Simulation summary

At the DFT-r2SCAN level, NiCuSrAs2 (space group #119) ((110) in-plane biaxial strain of +2.25%) shows an electronic density of states near the Fermi level (within about 0.2 eV) of 0.410 states/eV per atom.

At the DFT-PBE level, NiPdPt2Si4 (space group #6) shows an electronic density of states near the Fermi level (within about 0.2 eV) of 0.300 states/eV per atom.

At the DFT-PBEsol level, Al2PtCo (space group #225) (keeping the CoNiAl2 lattice) shows an electronic density of states near the Fermi level (within about 0.2 eV) of 0.438 states/eV per atom, an average Fermi velocity of 4.945 10⁵ m/s, an electron spin polarization in an energy window around E_F of -14.19 % and a max. atomic spin moment m_s of 0.767 μ_B.

At the DFT-PBEsol level, SnMoS4 (space group #65) (pressurized to 2 GPa) shows an electronic density of states near the Fermi level (within about 0.2 eV) of 0.498 states/eV per atom.

At the DFT-PBEsol level, Sn2Ni3Pt3 (space group #115) (-0.8% uniaxial deformation along [110]) (remark: doubtful) shows an electronic density of states near the Fermi level (within about 0.2 eV) of 0.392 states/eV per atom.

According to DFT-PBE, Heusler MnRh2Ge (space group Fm-3m) has an electronic density of states near the Fermi level (within about 0.2 eV) of 0.506 states/eV per atom, an average Fermi velocity of 3.883 10⁵ m/s, an electron spin polarization in an energy window around E_F of 10.58 % and a max. atomic spin moment m_s of 3.644 μ_B.

According to DFT-PBE, Fe (space group Fm-3m) (remark: doubtful) has an electronic density of states near the Fermi level (within about 0.2 eV) of 1.698 states/eV per atom and an average Fermi velocity of 3.600 10⁵ m/s.

According to WC, ordered NiSn0.75Si0.25 (space group #6) ((010) in-plane biaxial strain of +1.5%) has an electronic density of states near the Fermi level (within about 0.2 eV) of 0.334 states/eV per atom.

At the DFT-PBE level, MoZrN2 (space group #166) shows an electronic density of states near the Fermi level (within about 0.2 eV) of 0.547 states/eV per atom and an average Fermi velocity of 4.732 10⁵ m/s.

At the DFT (LDA) level, rock-salt HfC (space group #225) ([001]–[110] shear strain: +1.12%) shows an electronic density of states near the Fermi level (within about 0.2 eV) of 0.144 states/eV per atom, an E_strain of 0.812 meV per atom and a τ of 1.986 GPa.

At the r2SCAN+rVV10 level, PdZrSe4 (space group #10) ([001] axis strained by +2.4%, remaining dimensions unchanged) shows an electronic density of states near the Fermi level (within about 0.2 eV) of 0.192 states/eV per atom.

According to DFT-r2SCAN, ordered Ta0.5Nb0.5As0.25P0.75 (space group #25) (remark: doubtful: the k-mesh, or the interpolation on it, may be too coarse) has an electronic density of states near the Fermi level (within about 0.2 eV) of 0.104 states/eV per atom.

According to DFT-PBEsol, Ti3NbSi2Pb2 (space group Pmmm) (at 16 GPa) has an electronic density of states near the Fermi level (within about 0.2 eV) of 0.669 states/eV per atom.

At the LAK level, Ti2CO (space group R-3m) (+2% biaxial strain in the (11-20) plane) shows an electronic density of states near the Fermi level (within about 0.2 eV) of 0.402 states/eV per atom.

According to revPBE, NiCoB2 (space group #38) has an electronic density of states near the Fermi level (within about 0.2 eV) of 0.512 states/eV per atom and an average Fermi velocity of 3.381 10⁵ m/s.

According to DFT (LDA), NiPtCoFe (space group #47) (+1% uniaxial deformation along [010]) has an electronic density of states near the Fermi level (within about 0.2 eV) of 0.748 states/eV per atom, an electron spin polarization in an energy window around E_F of -32.44 %, a max. atomic spin moment m_s of 2.815 μ_B, an E_strain of 0.563 meV per atom and an applied uniaxial stress (σ > 0 for tension) of 1.777 GPa.

According to DFT-PBE, WVTaC3 (space group #44) has an electronic density of states near the Fermi level (within about 0.2 eV) of 0.520 states/eV per atom, a free-carrier plasma energy averaged over all directions of 6.136 eV and a directionally averaged resistivity–mean free path product of 7.239 10⁻¹⁶ Ω m².

According to DFT-PBEsol, Cd3Au (space group #221) ((001) in-plane biaxial strain of +1.6%) has an electronic density of states near the Fermi level (within about 0.2 eV) of 0.292 states/eV per atom, an E_strain of 0.492 meV per atom and a mean in-plane stress σ_∥ (positive = tensile) of 0.633 GPa.

According to DFT-PBEsol, Co2Cu (space group #164) (remark: doubtful) has an electronic density of states near the Fermi level (within about 0.2 eV) of 0.753 states/eV per atom and an electron spin polarization in an energy window around E_F of -56.84 %.

According to DFT-PBEsol, MnTaB4 (space group #160) ((0001) in-plane biaxial strain of +2%) has an electronic density of states near the Fermi level (within about 0.2 eV) of 0.402 states/eV per atom, an electron spin polarization in an energy window around E_F of 14.92 %, a max. atomic spin moment m_s of 1.389 μ_B, an E_strain of 11.21 meV per atom and a mean in-plane stress σ_∥ (positive = tensile) of 10.84 GPa.

According to DFT-PBEsol, TiWN2 (space group R-3m) has an electronic density of states near the Fermi level (within about 0.2 eV) of 0.507 states/eV per atom and an average Fermi velocity of 6.409 10⁵ m/s.

At the DFT (LDA) level, Ni3Fe5 (space group Cmm2) (at 12 GPa) shows an electronic density of states near the Fermi level (within about 0.2 eV) of 1.245 states/eV per atom, an electron spin polarization in an energy window around E_F of 5.57 % and a max. atomic spin moment m_s of 2.153 μ_B.

According to DFT-r2SCAN, HgY (space group #166) has an electronic density of states near the Fermi level (within about 0.2 eV) of 0.716 states/eV per atom, an average Fermi velocity of 6.102 10⁵ m/s, a polycrystalline shear modulus in the Voigt-Reuss-Hill approximation of 24.68 GPa, a VRH Young's modulus of 65.16 GPa, an energy per atom referenced to the CsCl-type structure of 141.7 meV per atom and an isotropic Poisson ratio (VRH) of 0.320.

At the DFT-PBE level, Zr4C3N (space group #166) (ε_biax = +1.6% in the (10-10) plane, all other strains zero) shows an electronic density of states near the Fermi level (within about 0.2 eV) of 0.171 states/eV per atom, an E_strain of 10.94 meV per atom and a mean in-plane stress σ_∥ (positive = tensile) of 8.363 GPa.